First-principles data

Pt3SSe5 (space group #146), two-dimensional structure, 2 layers / PBE+D3(BJ) / average nearest-neighbour interatomic distance: 2.472 Å / geometric thickness (center to center of the outermost atoms): 7.628 Å / average interlayer spacing: 4.971 Å
NbSiAs (space group P4/nmm), (100) surface, 7.0 Å film / PBEsol / average nearest-neighbour interatomic distance: 2.557 Å / slab thickness between the outermost nuclei: 5.200 Å / shortest interatomic contact: 2.433 Å
B2 MnRh(110) slab, 10.6 Å film / PBEsol / average nearest-neighbour interatomic distance: 2.546 Å / slab thickness between the outermost nuclei: 8.602 Å / shortest interatomic contact: 2.483 Å
Mg2O3Zn(001) slab (space group #71), 9.1 Å film / PBE / average nearest-neighbour interatomic distance: 2.049 Å / slab thickness between the outermost nuclei: 7.572 Å / shortest interatomic contact: 2.007 Å
CoPW(010) slab (space group #62), 3.8 Å film / PBE / average nearest-neighbour interatomic distance: 2.299 Å / slab thickness between the outermost nuclei: 2.243 Å / shortest interatomic contact: 2.200 Å
As3Ga2In2Sb(010) slab (space group #8), 10.6 Å film / PBEsol / average nearest-neighbour interatomic distance: 2.528 Å / slab thickness between the outermost nuclei: 9.487 Å / shortest interatomic contact: 2.441 Å
Se2Sn(001) slab (space group #227), 11.1 Å film / PBE / average nearest-neighbour interatomic distance: 2.694 Å / slab thickness between the outermost nuclei: 8.779 Å / shortest interatomic contact: 2.638 Å
Au3In (space group Pmmn), (100) surface, 7.0 Å film / LDA / average nearest-neighbour interatomic distance: 2.895 Å / slab thickness between the outermost nuclei: 4.981 Å / shortest interatomic contact: 2.869 Å
Ge2Si4Ta2Ti(001) slab (space group #21), 13.4 Å film / PBE / average nearest-neighbour interatomic distance: 2.594 Å / slab thickness between the outermost nuclei: 11.37 Å / shortest interatomic contact: 2.575 Å
Al2CoNi2Ti(010) slab (space group #38), 6.2 Å film / PBEsol / average nearest-neighbour interatomic distance: 2.431 Å / slab thickness between the outermost nuclei: 4.356 Å / shortest interatomic contact: 2.362 Å
ordered Hf0.5Ti0.5C(110) slab (space group #123), 6.7 Å film / PBEsol / average nearest-neighbour interatomic distance: 2.181 Å / slab thickness between the outermost nuclei: 4.549 Å / shortest interatomic contact: 2.092 Å
LuO3Y(11-20) slab (space group #156), 3.6 Å film / PBEsol / average nearest-neighbour interatomic distance: 2.072 Å / slab thickness between the outermost nuclei: 2.194 Å / shortest interatomic contact: 2.039 Å
BiSbSTe2 (space group R3m), sheet, 2 layers / PBE+D3(BJ) / average nearest-neighbour interatomic distance: 2.963 Å / geometric thickness (center to center of the outermost atoms): 16.70 Å / average interlayer spacing: 9.760 Å
LaSn2 (space group Cmmm), (100) surface, 9.1 Å film / PBEsol / average nearest-neighbour interatomic distance: 3.085 Å / slab thickness between the outermost nuclei: 7.543 Å / shortest interatomic contact: 2.959 Å
CNTiZr(110) slab (space group #123), 6.7 Å film / r2SCAN / average nearest-neighbour interatomic distance: 2.157 Å / slab thickness between the outermost nuclei: 4.631 Å / shortest interatomic contact: 2.033 Å
TiHfCN (space group R3m), (11-20) surface, 6.3 Å film / PBEsol / average nearest-neighbour interatomic distance: 2.027 Å / slab thickness between the outermost nuclei: 4.696 Å / shortest interatomic contact: 1.969 Å
CN2Ta3(010) slab (space group #38), 13.7 Å film / PBEsol / average nearest-neighbour interatomic distance: 2.057 Å / slab thickness between the outermost nuclei: 12.77 Å / shortest interatomic contact: 1.976 Å
SnGeSSe (space group R3m), (11-20) surface, 4.0 Å film / PBEsol / average nearest-neighbour interatomic distance: 2.515 Å / slab thickness between the outermost nuclei: 2.116 Å / shortest interatomic contact: 2.427 Å
cubic Ag2O(111) slab (space group #224), 8.1 Å film / PBEsol / average nearest-neighbour interatomic distance: 2.050 Å / slab thickness between the outermost nuclei: 6.749 Å / shortest interatomic contact: 2.022 Å
ordered InTe0.5Se0.5 (space group #160), two-dimensional structure, 3 layers / r2SCAN+D3(BJ) / average nearest-neighbour interatomic distance: 2.742 Å / geometric thickness (center to center of the outermost atoms): 22.77 Å / average interlayer spacing: 8.674 Å
Zr, (0001) surface slab, about 8 Å thick, with Nb for the outermost Zr / PBE / average nearest-neighbour interatomic distance: 2.807 Å / geometric thickness (center to center of the outermost atoms): 5.408 Å / substituent–host nearest-neighbor distance in the film: 2.704 Å
B1 NY(001) slab, 17.2 Å film / r2SCAN / average nearest-neighbour interatomic distance: 2.393 Å / slab thickness between the outermost nuclei: 14.57 Å / shortest interatomic contact: 2.343 Å
ordered TaS0.5Se1.5 (space group #6), two-dimensional structure, 1 layer / PBE+D3(BJ) / average nearest-neighbour interatomic distance: 2.528 Å / geometric thickness (center to center of the outermost atoms): 3.419 Å / cell length a: 3.405 Å / lattice constant b: 5.906 Å
CoNiPd(110) slab (space group #107), 5.5 Å film / PBEsol / average nearest-neighbour interatomic distance: 2.424 Å / slab thickness between the outermost nuclei: 3.883 Å / shortest interatomic contact: 2.322 Å